Simulation summary

compound	space group	case	functional	remark	result
RbZnInCl6	P312	-	PBEsol	-	electron effective mass m* 0.65 m₀
Ge5 Nb2 Si1 V1	C2	-	HSE06	-	mean atomic volume 15 Å³/atom
C$_{16}$H$_{22}$O$_{8}$	P$\bar{1}$	at 3 GPa	r²SCAN	-	directionally averaged hole effective mass (harmonic mean) 2.039 m₀
Sc5Rh4Pd	P4/mmm	-	BEEF-vdW	doubtful: it includes the strain energy of another functional's geometry	formation energy -1.0 eV atom⁻¹
In5 Te6	C2/m	-4.5% biaxial strain in the (010) plane	r²SCAN	-	mean atomic volume 30 Å³/atom
Hf2 P4 Pd4 Ti1	Pm	-2.25% uniaxial strain along [001]	r²SCAN	-	length of lattice vector a 6.406 Å; b 3.779 Å; cell length c 7.257 Å; mass density 9.022 g/cm3; average distance from each atom to its closest neighbor 2.425 Å; minimum first-shell distance around Ti 2.435 Å
Cd1 Pb1 Se4 Zn2	P3m1	-	HSE06	-	calculated direct gap E$_{g}$,dir 2.081 eV; directionally averaged hole effective mass (harmonic mean) 0.666 m₀
Pt2 Ti1 Y1	P4/mmm	-	PBEsol	-	mean atomic volume 18 Å³/atom
Ag1 Al8 Ir1 Ni2 Rh4	Imm2	-	SCAN	-	density of electronic states g(E) within roughly 0.4 eV on either side of the Fermi level 0.410 states/eV per atom
CoNi3SiGe	P3m1	-	LDA	doubtful: it includes the strain energy of another functional's geometry	formation energy -0.4 eV atom⁻¹
Pt2 Sr1 Zn3	Cmcm	-	PET-OMat-S (machine-learned potential)	-	bulk modulus 83 GPa
Ag2 Co3 Nb2	R3m	-	MACE-MPA-0 (machine-learned potential)	-	formation energy 0.3 eV atom⁻¹